ordered Sn<sub>0.5</sub>Ge<sub>0.5</sub> (R3m), +0.5% biaxial strain in the (0001) plane; PBEsol; volume per atom: 28.9 Å3/atom
tin(IV) selenide (SnSe<sub>2</sub>) (I-42d); RPBE (remark: doubtful); electron band mass: 0.36 mₑ; vs measured: SnSe2 (trigonal, P-3m1): electron mass = 2.9 m_e (density-of-states)
1T-SnSSe; PBE+D3(BJ); volume per atom: 23.9 Å3/atom
C2 Si1 Ta1 (P3m1), -0.5% biaxial strain in the (0001) plane; PBEsol; unit-cell parameter a: 3.185 angstrom; lattice parameter c: 10.97 angstrom; calculated density: 8.030 g/cm³; average nearest-neighbour interatomic distance: 1.961 angstrom; smallest first-neighbour distance of carbon: 1.914 angstrom; longest center-to-vertex distance in the C coordination polyhedron: 2.160 angstrom